First-principles data

sinoite (disilicon dinitride oxide), Mg_i diffusion, path: the lowest for long-range travel along one line, charge +2 / r2SCAN meta-GGA (remark: not checked against measurements) / E_m(ΔV/V_0 = -1.5%, hydrostatic strain): 0.755 eV / E_m(ΔV/V_0 = +1.5%, hydrostatic strain): 0.496 eV / E_m at -2% biaxial (001) in-plane strain: 0.898 eV / E_m at +2% biaxial (001) in-plane strain: 0.403 eV / activation energy for migration with uniaxial stress along [100] giving -1% strain: 0.598 eV / activation energy for migration with uniaxial stress along [100] giving +1% strain: 0.654 eV
gallium arsenide (F-43m, #216), 1/6[11-2](111) slip, glide set, p-type, free carriers 2×10²⁰ /cm³ / r2SCAN meta-GGA (remark: not checked against measurements) / γ_us (normal relaxation only): 1253 mJ/m² / position of the unstable stacking fault as a fraction of the slip vector (normal relaxation only): 0.5 / maximum restoring stress, relaxation along the plane normal only: 17.29 GPa / generalized stacking fault energy (GSFE) at the end of the slip path, relaxed only normal to the fault plane: 51.7 mJ/m²